* Fm3̄m Cu (111) covered by P6₃/mcm Nb₅N₆ (0001): r²SCAN+rVV10 ideal work of separation (W_sep) 2.47 J m⁻², minimum distance across the interface d_min 2.71 Å, work function difference (Nb₅N₆ minus Cu) -1.36 eV
* P-3m1 MgI2(0001) on P63/mmc BN(0001): r²SCAN+rVV10 ideal work of separation (W_sep) 0.240 J m⁻², minimum distance across the interface d_min 3.83 Å, dipole-induced potential shift at the interface 0.119 eV
* Pbam Ca₂SnO₄ (101) covered by Fm3̄m KBr (110): r²SCAN+rVV10 ideal work of separation (W_sep) 0.622 J m⁻², minimum distance across the interface d_min 2.56 Å, dipole-induced potential shift at the interface 0.0312 eV
* Fm3̄m BaO (100) covered by Fm3̄m MgO (100): r²SCAN+rVV10 ideal work of separation (W_sep) 0.470 J m⁻², minimum distance across the interface d_min 2.13 Å, dipole-induced potential shift at the interface 1.06 eV
* Fm3̄m RbBr (100) covered by R3̄c AlF₃ (011̄2): r²SCAN+rVV10 ideal work of separation (W_sep) 0.340 J m⁻², minimum distance across the interface d_min 2.58 Å, dipole-induced potential shift at the interface 1.45 eV
* Na2Bi2ZrTi3O12 in P4: DFT-r2SCAN epitaxial strain on silicon (001) at the optimal symmetry-conserving lattice match 0.1 %, area of the smallest cell lattice-matched to silicon (001) to within 2% 30 Å², misfit strain for the best simple symmetry-preserving match to Si(001) 0.1 %, in-plane strain for the best simple epitaxial match to the silicon (001) substrate 0.1 %
* Fd3̄m C (100)/Pna2₁ ZnSiN₂ (100) stack, coincidence cell 2: r²SCAN+rVV10 with HSE06 band edges valence band lineup (C measured from ZnSiN₂) 1.68 eV, conduction band lineup (C measured from ZnSiN₂) 2.10 eV
* P3̄c1 Mg₄Nb₂O₉ (0001) covered by I4/mmm In (101): r²SCAN+rVV10 minimum distance across the interface d_min 2.38 Å, dipole-induced potential shift at the interface 0.886 eV